r²SCAN molecular dynamics run on reconstructed clean m-HfO2(001) surface, subsequently with O exchanged for 2 Cl (2.8 per nm²), recoil ejection of HfCl from the surface, 17.78 eV recoil along the outward surface normal applied to HfCl as a unit, bridging ligands included, 4 Hf-O, 1 Hf-Cl and 1 Cl-Hf surface bonds, Hf 3.39 Å beneath the topmost atom, 1.06 nm² supercell, T = 0 K, single MD trajectory (remark: may be off, as the trajectory didn't conserve energy well) finished: net potential-energy increase ΔEp after 141.91 fs = 10.88 eV, net potential-energy increase ΔEp after 174.72 fs = 11.55 eV, net potential-energy increase ΔEp after 204.72 fs = 11.48 eV, net potential-energy increase ΔEp after 237.72 fs = 11.51 eV, net potential-energy increase ΔEp after 267.72 fs = 11.45 eV, net potential-energy increase ΔEp after 305.36 fs = 11.04 eV
r²SCAN molecular dynamics run on Si0.5Ge0.5(100)-(2×1), with one H on each dimer atom, then modified (added O: 13.1 per nm²), recoil ejection of SiO2(OH)2 from the surface, kick along the outward normal to the group SiO2(OH)2 as a whole with ligands that it shared with its neighbours, which has 1 O-Ge and 1 O-Si bonds to the surface and whose Si lies 1.80 Å below the highest atom, 1.22 nm² cell at 0 K, one trajectory after a recoil of 12.43 eV (remark: may be off, as the trajectory didn't conserve energy well) finished: net potential-energy increase ΔEp after 184.32 fs = 9.35 eV